compound  space group  case  theory  remark  result  measured
trigonal MoN  No. 156  bromine incorporated on the nitrogen sublattice, substitution level 1/18  r²SCAN  -  mean density of states in a window of roughly ±0.4 eV centred on EF 0.544 states/eV per atom  -
Hf2Nb2CN3  P4/mmm  -  HSE  -  mean density of states in a window of roughly ±0.4 eV centred on EF 0.348 states/eV per atom  -
triclinic RbSnCl2I  No. 2  (1 1 0) face, slab thickness = 9.2 Å  r²SCAN+SOC  doubtful: it includes the strain energy of another functional's geometry  surface energy σ 0.09 J/m2  -
hexagonal CeHg3  No. 194  -  GGA-PBEsol  -  a 6.684 Å; length of lattice vector c 4.922 Å; density 12.94 g/cm3; mean nearest-neighbour distance 3.114 Å; min. internuclear distance 3.100 Å  a = 6.755 Å (Ni3Sn type)
hexagonal Pd3In  No. 194  (0001) face, slab thickness = 9.1 Å  HSE  doubtful: it includes the strain energy of another functional's geometry  surface energy σ 1.25 J/m2  -
rhombohedral Li7TaO6  No. 146  selenium incorporated on the oxygen sublattice (6-fold site), substitution level 1/24  SCAN+rVV10  doubtful: it includes the strain energy of another functional's geometry  energy of substitution 4.65 eV  -
monoclinic In4PAsBiSb  No. 6  -  GGA-PBEsol  -  speed of sound (shear waves, polycrystal) 1.836 km/s; elastic Debye temperature θD 194.2 K  -
orthorhombic H2MnOCl2  No. 62  (1 0 0) face, slab thickness = 4.4 Å  r²SCAN  -  electron affinity (EA) 2.77 eV  -
NiAgRuCu2Al5  Cm  -  MS-PBEl  doubtful: it includes the strain energy of another functional's geometry  E_form -0.32 eV/atom  -
hexagonal Ca6PdSb2  No. 189  bismuth incorporated on the antimony sublattice, substitution level 1/6  DFT-LDA  doubtful: it includes the strain energy of another functional's geometry  energy of substitution 0.36 eV  -
monoclinic Ba2ZnNAs  No. 11  (0 1 0) face, slab thickness = 6.2 Å  r²SCAN  -  surface energy σ 0.88 J/m2  -
orthorhombic Ti6Ag5Au3  No. 38  -  SCAN+rVV10  -  magnetization M 0.08 μ_B/atom  -